Computed values

compound & symmetry & functional & mean Bader basin volume (Er) [Å³] & mean Bader basin volume (S) [Å³] \\
\hline
ErS & Fm-3m & r²SCAN & 15.3 & 25.0 \\